First-principles data

When hexagonal-diamond germanium (11-20) (H-terminated 8.0 Å slab) is calculated with r2SCAN, the ionization energy is 4.75 eV. When α-germanium monotelluride (11-20) (slab thickness = 10.6 Å) is calculated with PBE, the ionization energy is 4.84 eV. When a sheet of InBr3 (C2/m) (1 layer) is calculated with PBE+D3(BJ), the ionization energy is 7.26 eV. When ordered In$_{0.5}$Ga$_{0.5}$P$_{0.5}$As$_{0.5}$ (11-20) (#160) (slab thickness = 8.3 Å) is calculated with PBE, the ionization energy is 5.12 eV. We ran HSE06@PBE on S substituting for Cl (next to 1 Mg and 2 Zn) in a sheet of Mg2ZnCl6 (1 in 18) (remark: doubtful) and found that its ionization energy is 8.29 eV. We ran r2SCAN on sodium hydrogen sulfide (001) (#11) (slab thickness = 11.6 Å) and found that its ionization energy is 5.47 eV. We ran LAK on Pb$_3$Cd$_2$Se$_5$ (010) (#12) (slab thickness = 12.0 Å) and found that its ionization energy is 4.84 eV. When the (11-20) surface of Sn2CGe (R3m) (7.8 Å film) is calculated with PBE, the ionization energy is 4.22 eV. We ran PBEsol on Al$_3$PSb$_2$ (100) (#44) (slab thickness = 8.4 Å) and found that its ionization energy is 5.17 eV. We ran HSE06@PBE on the (11-20) surface of Na2PdC2 (P-3m1) (8.9 Å film) and found that its ionization energy is 4.63 eV. We ran HSE06@PBE on a sheet of ordered W$_{0.5}$Mo$_{0.5}$O$_3$ (#6) (number of layers: 1) (remark: doubtful) and found that its ionization energy is 9.31 eV. We ran PBE+D4 on ordered ZnS$_{0.4}$Se$_{0.6}$ (100) (#119) (slab thickness = 8.0 Å) and found that its ionization energy is 5.69 eV. When vacancy-ordered double perovskite cesium tin(IV) chloride (111) (#225) (slab thickness = 11.9 Å) is calculated with r2SCAN, the ionization energy is 7.12 eV. When the (100) surface of Bi2Se3 (Pnma) (17.5 Å film) is calculated with HSE06@PBE, the ionization energy is 5.60 eV. We ran HSE06 on Sn$_3$SSe$_2$ (10-10) (#164) (slab thickness = 10.8 Å) and found that its ionization energy is 4.64 eV. We ran PBEsol on ordered AgCl$_{0.6}$Br$_{0.4}$ (100) (#71) (slab thickness = 7.8 Å) and found that its ionization energy is 5.64 eV. We ran r2SCAN on ScZn$_2$Te$_3$H (11-20) (#187) (slab thickness = 5.8 Å) and found that its ionization energy is 5.39 eV. We ran HSE06@PBE on La$_2$WO$_6$ (11-20) (#148) (slab thickness = 6.4 Å) and found that its ionization energy is 6.95 eV. We ran PBE on the (110) surface of zinc-blende AlP (F-43m) (5.8 Å film) and found that its ionization energy is 5.58 eV. When the (010) surface of ZnSiS3 (Cc) (16.7 Å film) is calculated with HSE06@PBE, the ionization energy is 6.69 eV. We ran PBE on ordered Cd$_{0.75}$Zn$_{0.25}$Se$_{0.5}$Te$_{0.5}$ (010) (#8) (slab thickness = 4.4 Å) and found that its ionization energy is 5.58 eV. We ran PBE+D3(BJ) on a sheet of ordered InSe$_{0.5}$S$_{0.5}$ (#160) (4L) (remark: doubtful) and found that its ionization energy is 5.28 eV. We ran PBEsol on zinc at the thallium position in a sheet of TlGeF$_3$ (on 1 of 4 sublattice sites) (remark: doubtful) and found that its ionization energy is 4.37 eV. When CsNC (010) (#38) (slab thickness = 8.6 Å) is calculated with HSE06, the ionization energy is 6.73 eV.